First-principles data

r2SCAN ΔSCF on r2SCAN+rVV10 geometries predicts that a surface O atom (bonded to Si, and to Si of the adsorbate; 0.2 Å below the adsorbate-free surface's top heavy atom) beside reacted SiF2 (inserted into a surface Si-O bond) on am-SiO₂ with a surface OH concentration of 4.1 per nm² (adsorbed at an areal density of 0.69/nm²) (remark: its lab check passed, but had no case like this; one small patch, and a learned potential made the glass; the surface is metastable, as it has a lower form; other products may be lower) has an O 1s core ionization energy (relative to the vacuum level of the surface with no adsorbate, calibrated using one experimental peak) of 538.12 eV, a ΔE_B(O 1s) relative to the substrate line of -0.09 eV, an initial-state component of the O 1s binding energy shift with respect to the substrate line of -0.21 eV and a final-state term of ΔE_B(O 1s) relative to the substrate peak of 0.12 eV.

r2SCAN ΔSCF on r2SCAN+rVV10 geometries predicts that an O atom (bonded to C and Si, and to Al of the surface) of intact adsorbed SiMe3(OMe) on am-Al₂O₃ with a surface OH concentration of 7.2 per nm² (adsorbed at an areal density of 0.90/nm²) (remark: its lab check passed, but had no case like this; one small patch, and a learned potential made the glass; the surface is metastable, as it has a lower form) has an O 1s core ionization energy (relative to the vacuum level of the surface with no adsorbate, calibrated using one experimental peak) of 538.59 eV, a ΔE_B(O 1s) relative to the substrate line of 2.56 eV, an initial-state component of the O 1s binding energy shift with respect to the substrate line of 2.19 eV and a final-state term of ΔE_B(O 1s) relative to the substrate peak of 0.37 eV.

PBEsol ΔSCF on r2SCAN+rVV10 geometries gives an O atom (bonded to C, and to Hf of the surface) of intact adsorbed acetylacetone (enol) on monoclinic HfO₂(-111) fluorinated to 18.3 F atoms/nm² (adsorbed at an areal density of 0.76/nm²) (remark: its lab check passed, but had no case like this; the surface is metastable, as it has a lower form; a bond of the surface opens) an O 1s core ionization energy (relative to the vacuum level of the surface with no adsorbate, calibrated using one experimental peak) of 539.60 eV and a ΔE_B(O 1s) relative to the substrate line of 1.77 eV.